Task: estimate the vdW-DF-cx result for the (11-20) face of RbFeO6I (space group P312) (film thickness 10.1 Å).
Answer: ionization potential 6.02 eV

Task: estimate the DFT-PBEsol result for the (110) face of BaYIn2 intermetallic (space group P4/mmm) (film thickness 13.8 Å).
Answer: γ_surf 0.71 J/m²

Task: estimate the BEEF-vdW result for Co substituting for Ni (Co_Ni) in Rh2PtNi intermetallic (space group P4/mmm) (substitution level 1/8).
Answer: D(E) averaged from about 0.4 eV below to about 0.4 eV above E_F 1.393 states/eV per atom, spin polarization ratio near the Fermi energy -21.64 %, total spin moment per cell 15.78 μB and largest on-site spin moment 1.986 μB

Q: What does DFT-r2SCAN give for Lu substituting for Y (Lu_Y) (site 2 of 2) in LaY4Cu5 intermetallic (space group P4/mmm) (substitution level 1/16)?
A: The a-axis length is 3.490 Å, the cell length c is 17.52 Å, the average distance from the dopant site to its 8 nearest neighbors is 2.933 Å and the atomic volume change ΔΩ/Ω_0 is -0.432 %.

Task: estimate the DFT-PBEsol result for Cl substituting for S (Cl_S) in a sheet of SrS2O6 (7.14% Cl-doped).
Answer: ionization potential 5.93 eV

Task: estimate the DFT-r2SCAN result for CaMgYZn intermetallic (space group F-43m).
Answer: D(E) averaged from about 0.4 eV below to about 0.4 eV above E_F 0.660 states/eV per atom

Task: estimate the r²SCAN+D3(BJ) result for HfTaSe2Te2 (space group C2/m).
Answer: formation energy -0.91 eV per atom

Task: estimate the PBEsol+DMFT result for a neutral Ga-on-Mn antisite (Ga_Mn) in MnPd3Ga2 intermetallic (space group P4/mmm) (24-atom simulation cell).
Answer: largest long-lived d-shell local moment in the paramagnetic state 4.024 μB and maximum short-time (τ = 0) d-shell moment 4.096 μB

Task: estimate the DFT (LDA) result for Na substituting for Y (Na_Y) (15-fold site) in yttrium silicide Y5Si3 (space group P63/mcm) (substitution level 1/20) (remark: doubtful: it includes the strain energy of another functional's geometry).
Answer: energy of substitution 1.80 eV

Task: estimate the DFT-r2SCAN result for Hg substituting for Ga (Hg_Ga) (12-fold site) in yttrium gallium nitride Y7Ga3N2 (space group P2/m) (substitution level 1/6).
Answer: energy of substitution 0.14 eV

Task: estimate the optPBE-vdW result for Cl substituting for Se (Cl_Se) (site 1 of 8) in a sheet of Hf3Ti2Se8Te2 (substitution level 1/16).
Answer: work function Φ 5.20 eV

Q: What does DFT (LDA) give for the (010) surface of MnFe4Ni (space group Amm2) (7.1 Å film)?
A: The calculated band gap is 0.00 eV.

Q: What does DFT-PBEsol give for the (001) face of Mg8Rh2Au intermetallic (space group C2/m) (film thickness 6.2 Å)?
A: The γ_surf is 1.14 J/m².

Q: What does DFT-r2SCAN give for Mg2Co4As3P (space group Amm2)?
A: The net magnetization is 0.25 μ_B/atom.

Q: What does DFT-PBEsol give for TaTi2SiC4 (space group P3m1)?
A: The lowest zone-centre optic mode frequency (negative when imaginary) is 74.86 cm-1.

Q: What does DFT-r2SCAN give for Fe substituting for Co (Fe_Co) (site 4 of 4) in TiTaNb2Co8 intermetallic (space group P3m1) (substitution level 1/24) (remark: doubtful)?
A: The energy of substitution is 0.02 eV.

Q: What does optB88-vdW give for a neutral Rh vacancy in CaRhCu4 (space group F-43m) (24-atom cell, from the pure elements) (remark: doubtful: it includes the strain energy of another functional's geometry)?
A: The E_f is 0.95 eV.

Q: What does DFT-PBEsol give for Mg4IrCu2 intermetallic (space group R-3m)?
A: The volume per atom is 16.6 Å^3/atom.

Task: estimate the DFT-r2SCAN result for a slab cut parallel to the (110) plane of GdCu2In intermetallic (~9 Å thick, outermost Gd replaced by Lu) (remark: doubtful: this method may have relaxed the cell to another structure than the given one).
Answer: work function Φ 3.96 eV

Q: What does HSE03 give for Sn substituting for Al (Sn_Al) (15-fold site) in iridium aluminum germanide Ir2Al8Ge (space group C2/m) (12.5% Sn-doped)?
A: The D(E) averaged from about 0.4 eV below to about 0.4 eV above E_F is 0.171 states/eV per atom.

Task: estimate the r²SCAN+SOC result for Ag5Al7 intermetallic (space group Pm).
Answer: D(E) averaged from about 0.4 eV below to about 0.4 eV above E_F 0.302 states/eV per atom

Q: What does DFT-r2SCAN give for the (11-20) surface of Tl3OAt (space group P63/mmc) (10.8 Å film)?
A: The γ_surf is 0.15 J/m².

Q: What does DFT-r2SCAN give for Hf4O3N2 (space group C2/m)?
A: The volume per atom is 12.1 Å^3/atom.

Task: estimate the MS1 result for a neutral Pt vacancy (10-fold site) in MoPt2Si3 (space group Pmc21) (24-atom cell, from the pure elements) (remark: doubtful: it includes the strain energy of another functional's geometry).
Answer: E_f 2.63 eV

Q: What does DFT-HSE06 give for Au5Cu3 intermetallic (space group P4/mmm)?
A: The D(E) averaged from about 0.4 eV below to about 0.4 eV above E_F is 0.211 states/eV per atom.

Q: What does PET-OMat-S (machine-learned potential) give for the cobalt antimonide Co17Sb (space group C2/m) (middle dopant–dopant configuration)?
A: The pair interaction energy E_int (negative values indicate attraction) is -0.120 eV.

Q: What does DFT-r2SCAN give for BaCa3Mg4Bi8 (space group I4mm)?
A: The mixing enthalpy with respect to P4/nmm BaMgBi2 and P4/nmm CaMgBi2 is 8.518 meV per atom.

Q: What does DFT-r2SCAN give for Pd3Ni5Ge4 (space group Pm)?
A: The D(E) averaged from about 0.4 eV below to about 0.4 eV above E_F is 0.476 states/eV per atom.

Task: estimate the vdW-DF-C09 result for a neutral As-on-S antisite (As_S) (next to 1 S) in a sheet of AsS2 (30-atom simulation cell) (remark: doubtful).
Answer: work function Φ 5.33 eV

Task: estimate the PBEsol+SOC result for U2Ir2In (space group P4/mbm).
Answer: D(E) averaged from about 0.4 eV below to about 0.4 eV above E_F 1.916 states/eV per atom, largest on-site spin moment 0.419 μB and maximum absolute local orbital moment 0.718 μB

Task: estimate the DFT-r2SCAN result for Th3P4-type La3S4 (remark: doubtful: the average over energy may be far from the value at the Fermi level itself, and can even change the other way).
Answer: D(E) averaged from about 0.4 eV below to about 0.4 eV above E_F 0.682 states/eV per atom

Task: estimate the HSEsol result for the (11-20) face of SrZn2 intermetallic (space group P63/mmc) (film thickness 8.7 Å).
Answer: work function Φ 3.23 eV